Computed values

Compound, Symmetry, Case, Method, Remark, Result
SrPtZnGe2, I-4m2, -, r2SCAN, -, field gradient Vzz (Pt) -2.09 ×10²¹ V/m²; field gradient's asymmetry (Pt) 0.00
Fe2Pt8Ag, C2/m, -, r2SCAN, -, field gradient's asymmetry (Ag) 0.18
Ca4LaO(BO3)3, Cm, "Ca-on-La antisite defect (Ca_La), in the growth that favours it most", r2SCAN with HSE06 band edges, further charges may be stable, formation energy with Fermi level in mid gap -0.58 eV
C10H16Cl5Cu3N4Se2, C2/c, -, r2SCAN+rVV10 shifted to the HSE06 gap, -, refractive index at 589 nm 1.70
Y8Zn2Ga, C2/m, -, r2SCAN, -, Curie Weiss temperature 30 K
Mg4Pd2CuAu, R-3m, -, r2SCAN, -, field gradient Vzz (Au) -0.94 ×10²¹ V/m²; field gradient's asymmetry (Au) 0.00; quadrupole coupling size (Au) 12.4 MHz; highest NQR line (Au) 6.22 MHz
KSnAs, P63mc, holes, HSE06+SOC, -, Seebeck coefficient at 900 K (doping 1e+21 per cm³) 60 μV/K
Ag3AuSeS, I213, Au-197 Moessbauer spectrometry, r2SCAN, -, quadrupole splitting (Au) -4.56 mm/s; field gradient Vzz (Au) -43.0 ×10²¹ V/m²; field gradient's asymmetry (Au) 0.00
Cu(BF4)2, C2/m, -, r2SCAN+rVV10, -, "rms displacement at 298 K (Cu, a) 0.137 Å; rms displacement at 298 K (Cu, b) 0.191 Å; rms displacement at 298 K (Cu, c) 0.112 Å; rms displacement at 298 K (B, a) 0.128 Å; rms displacement at 298 K (B, b) 0.160 Å; rms displacement at 298 K (B, c) 0.120 Å"
Ca6PdAg, I4/mmm, -, r2SCAN, -, net moment 0.00 μB per atom
amorphous SiO2, -, "I on O's site, mean over sites", HSE06, this method failed its lab check; a learned potential made the glass; HSE06 spreads holes too much in silica; only 1 of 6 sites gave a value, effective correlation energy U (charge 0) -0.85 eV
RbBe2P3O10, C2/c, "Ga on Be's site, in the growth that favours it most", r2SCAN with HSE06 band edges, -, formation energy with Fermi level in mid gap 0.79 eV
Y2IrAuGa4, Amm2, -, r2SCAN, -, quadrupole coupling size (Au) 200 MHz; highest NQR line (Au) 102 MHz
RbGdHgS3, Cmcm, -, r2SCAN+rVV10, -, field gradient's asymmetry (Rb) 0.14
CrRu6Ga5, Immm, -, r2SCAN+SOC, -, magnetic anisotropy constant 0.10 MJ/m³; magnetic anisotropy energy 0.11 meV per magnetic atom
Li2SrSiO4, P3121, holes in the valence band, HSE06+SOC, "The holes are so heavy that they may hop rather than move in bands, which the calculation assumes", Seebeck coefficient at 300 K (doping 1e+18 per cm³) 732 μV/K; Seebeck coefficient at 300 K (doping 1e+19 per cm³) 533 μV/K; Seebeck coefficient at 300 K (doping 1e+20 per cm³) 336 μV/K; Seebeck coefficient at 300 K (doping 1e+21 per cm³) 146 μV/K
Sr5Ir3O12, P-62m, "neutral Ir vacancy, Ir-rich", r2SCAN, "ends as Sr on Ir's site, 4.1 Å from a vacancy of Sr", defect formation energy 3.23 eV
Sr2Ir2Zn, Immm, -, r2SCAN, -, quadrupole coupling size (Ir) 369 MHz; highest NQR line (Ir) 202 MHz
IrSbAs, P21/c, -, r2SCAN, -, field gradient Vzz (Ir) 13.7 ×10²¹ V/m²; field gradient's asymmetry (Ir) 0.79; quadrupole coupling size (Ir) 271 MHz; highest NQR line (Ir) 149 MHz
Sr3WO6, P21/c, "substitutional Nb impurity at the W site (Nb_W), in the growth that favours it most", r2SCAN with HSE06 band edges, further charges may be stable, formation energy with Fermi level at valence band top (charge -1) 2.37 eV
Hf3O3N2, Cm, "O-site vacancy (V_O), site 2a at 0.81 0 0.32, in the growth that favours it most", r2SCAN with HSE06 band edges, further charges may be stable, formation energy with Fermi level at valence band top (charge +2) -2.80 eV; formation energy with Fermi level at valence band top (charge +1) -0.72 eV; formation energy with Fermi level at valence band top (charge 0) 2.09 eV
ordered Mg0.5Cd0.5GeAs2, I-4, substitutional vanadium impurity at the Mg site, HSE06, -, transition level above valence band (+1/0) 0.49 eV; transition level below conduction band (+1/0) 0.62 eV
C2H8Cl2MnN4O2, Iba2, -, r2SCAN+SOC, -, "orbital moments (spins along b, Mn) 0.004 μB; orbital moments (spins along a, Mn) 0.003 μB"
Ni2GaO4, Fd-3m, -, r2SCAN+U, -, permittivity at 633 nm (ε1) -0.55; permittivity at 633 nm (ε2) 0.69